* rhombohedral KPrO2 (R-3m): PBEsol+SOC total magnetic moment per atom 0.49 Bohr magnetons per atom
* trigonal Y3PdAl5 (P31m), neutral Pd-on-Y antisite defect, 27-site supercell: r²SCAN average outward displacement of the defect's nearest neighbors -0.044 Å, greatest distance moved by any host atom 0.224 Å
* Ti2Co3Ge (P63/mmc), (10-10) surface, 8.3 Å film: HSE (remark: doubtful: it includes the strain energy of another functional's geometry) surface energy γ 2.70 J/m2
* hexagonal MoRu7(11-20) slab (P-6m2), 6.8 Å thin film: HSE theoretical bandgap 0.00 eV
* monoclinic Pb3SSe2 (C2/c): r²SCAN (remark: doubtful) conduction-band effective mass 0.16 m0
* TiNbW2Al12 (Pmmm): MS-B86bl D(E) averaged from about 0.4 eV below to about 0.4 eV above EF 0.349 states/eV per atom
* monoclinic InGa2AsSb2(010) slab (Cm), 6.5 Å thin film: HSEsol ionization energy 5.07 eV
* InGaNAs (Cm): GGA-PBEsol incompressibility 88 GPa